First-principles data

| crystal | method | remark | ΔG_ads (harmonic approximation, 200 °C, 10 Pa) [eV] | ΔG_ads (harmonic approximation, 300 °C, 10 Pa) [eV] | ΔG_ads (harmonic approximation, 400 °C, 10 Pa) [eV] |
|---|---|---|---|---|---|
| CH3NCH2 adsorbed on Si-terminated MnP-type RhSi(011) (axes b < a < c) | r²SCAN+rVV10//rev-vdW-DF2 | the same calculation in rev-vdW-DF2 missed its lab check on binding energies | -0.37 | -0.13 | 0.12 |